Simulation summary

Au$_9$MnMg$_2$ in P4/mmm, neutral V$_{Au}$ center (site 2 of 4), 24-atom supercell, elemental reference states / PET-OMat-S (machine-learned potential) / ΔE$_f$ 0.7 eV
Ge5Si9C2 in Pmm2, neutral Si vacancy (site 6 of 6), 32-atom cell, from the pure elements / PET-OMat-S (machine-learned potential) / ΔE$_f$ 2.6 eV
Co$_4$HfSc in F$\bar{4}$3m, neutral V$_{Co}$ center, 24-atom supercell, elemental reference states / PBEsol (remark: doubtful: the cells may be in different spin or electronic states, so their differences needn't come from the stated change) / ΔE$_f$ 2.5 eV
VTi$_2$HfSi$_8$ in P1, neutral vanadium-on-Si antisite (next to 2 Hf, 2 Si, 2 Ti and 2 V), 36-atom supercell, elemental reference states / PBEsol / ΔE$_f$ 1.0 eV
Ga$_3$In$_3$P$_4$Sb$_2$ in P1, neutral Sb$_{i}$ center, 36-atom supercell, elemental reference states / HSE06 (remark: doubtful: it includes the strain energy of another functional's geometry) / ΔE$_f$ 2.1 eV
MoW$_3$Se$_4$Te$_4$ in P$\bar{6}$m2, neutral V$_{Se}$ center (next to 3 Mo), 48-atom supercell, elemental reference states / mBEEF (remark: doubtful: it includes the strain energy of another functional's geometry) / ΔE$_f$ 3.1 eV
Ga8N7P in Cm, neutral N vacancy (site 5 of 5), 32-atom cell, from the pure elements / PBEsol / ΔE$_f$ 3.2 eV
AlTa$_2$ZrC$_2$ in P6$_3$/mmc, neutral V$_{C}$ center, 48-atom supercell, elemental reference states / PET-OMAD-S (machine-learned potential) / ΔE$_f$ 2.1 eV
Al$_5$GaN$_4$P$_2$ in Cm, neutral V$_{Al}$ center (site 3 of 5), 24-atom supercell, elemental reference states / PBEsol / ΔE$_f$ 4.3 eV
HfZr3Sb2P2 in P3m1, neutral Hf vacancy, 32-atom cell, from the pure elements / MS-PBEl (remark: doubtful: it includes the strain energy of another functional's geometry) / ΔE$_f$ 3.3 eV
Al$_4$ZnAg$_3$Ba$_2$ in P$\bar{4}$m2, neutral V$_{Al}$ center (site 2 of 3), 40-atom supercell, elemental reference states / PET-OMat-S (machine-learned potential) / ΔE$_f$ 0.7 eV
Mo$_{13}$Nb$_3$ in Pm$\bar{3}$m, neutral V$_{Mo}$ center (site 1 of 4), supercell of 32 atoms, under molybdenum-rich conditions / r²SCAN (remark: doubtful) / ΔE$_f$ 4.0 eV
K$_2$As$_3$ in Fmmm, neutral V$_{K}$ center (10-fold site), supercell of 30 atoms, under potassium-rich conditions / PET-OMat-S+D3(BJ) (machine-learned potential) / ΔE$_f$ 1.9 eV
Hg2Zn4SeTe5 in P3m1, neutral Te vacancy (site 2 of 5), 48-atom cell, from the pure elements / r2SCAN+SOC (remark: doubtful: it includes the strain energy of another functional's geometry) / ΔE$_f$ 1.8 eV
NiCoFe$_2$ in Cm, neutral V$_{Fe}$ center (next to 9 Fe and 3 Ni), 36-atom supercell, elemental reference states / r²SCAN / ΔE$_f$ 1.6 eV
Ni$_2$W in Immm, neutral V$_{Ni}$ center, supercell of 27 atoms, under nickel-rich conditions / GAM (remark: doubtful: it includes the strain energy of another functional's geometry) / ΔE$_f$ 3.4 eV
PdSrP in P$\bar{6}$m2, neutral Pd$_{i}$ center, 24-atom supercell, elemental reference states / PET-OMAD-S (machine-learned potential) / ΔE$_f$ 0.7 eV
LaBaTe$_2$ in P6$_3$/mmc, neutral La$_{i}$ center, 32-atom supercell, elemental reference states / PET-OMAD-S (machine-learned potential) / ΔE$_f$ 2.3 eV
ZnCu$_5$O$_8$ in F$\bar{4}$3m, neutral V$_{Cu}$ center (4-fold site), 28-atom supercell, elemental reference states / MACE-MPA-0 (machine-learned potential) / ΔE$_f$ 2.5 eV
VTi$_2$Zr$_2$C$_5$ in R$\bar{3}$m, neutral v$_{Ti}$ center, 40-atom supercell, elemental reference states / HSE06 (remark: doubtful: it includes the strain energy of another functional's geometry) / ΔE$_f$ 9.2 eV
Ba$_3$SiCl$_2$ in Immm, neutral V$_{Si}$ center, 30-atom supercell, elemental reference states / r²SCAN / ΔE$_f$ 1.5 eV
Al$_7$P$_2$As$_3$Sb$_2$ in R3m, neutral Al$_{i}$ center, 56-atom supercell, elemental reference states / LDA (remark: doubtful: it includes the strain energy of another functional's geometry) / ΔE$_f$ 2.6 eV
TaNbP2 in Pc, neutral Ta-on-P antisite (site 2 of 2), 32-atom cell, from the pure elements / PET-MAD-S 1.6 (machine-learned potential) / ΔE$_f$ 5.3 eV
ZrTi2Pt9 in P4/mmm, neutral Pt vacancy (site 4 of 4), 24-atom cell, from the pure elements / HSE06 (remark: doubtful: it includes the strain energy of another functional's geometry) / ΔE$_f$ 2.3 eV
GeRh<sub>2</sub>SiSr in I4mm, neutral Ge vacancy defect (Vac<sub>Ge</sub>), pure-element reservoirs, 25-atom supercell / r2SCAN+SOC / ΔE$_f$ 2.7 eV
BaCa3Pd in I4mm, neutral Pd vacancy, 25-atom cell, from the pure elements / optB86b-vdW (remark: doubtful: it includes the strain energy of another functional's geometry) / ΔE$_f$ 1.6 eV
NiPdPtMo in P4mm, neutral Pt$_{Ni}$ center, 32-atom supercell, elemental reference states / HSE06 (remark: doubtful: it includes the strain energy of another functional's geometry) / ΔE$_f$ -0.7 eV
In5Ga3As4Sb4 in P1, neutral Ga-on-In antisite (site 2 of 5), 32-atom cell, from the pure elements / WC (remark: doubtful: it includes the strain energy of another functional's geometry) / ΔE$_f$ -0.2 eV
AgPdPt$_2$Sc$_4$ in R$\bar{3}$m, neutral V$_{Ag}$ center, 32-atom supercell, elemental reference states / BEEF-vdW (remark: doubtful: it includes the strain energy of another functional's geometry) / ΔE$_f$ 0.5 eV
Mg$_4$Ca$_3$Sr in P4/mmm, neutral V$_{Ca}$ center (site 1 of 3), 32-atom supercell, elemental reference states / r²SCAN / ΔE$_f$ 1.7 eV
Mg3MnN3 in P3, neutral Mn vacancy, 42-atom cell, from the pure elements / r²SCAN (remark: doubtful: it includes the strain energy of another functional's geometry) / ΔE$_f$ 4.6 eV
CuRb$_2$F$_5$ in P4/mmm, neutral V$_{Cu}$ center, 32-atom supercell, elemental reference states / HSE06 / ΔE$_f$ 8.8 eV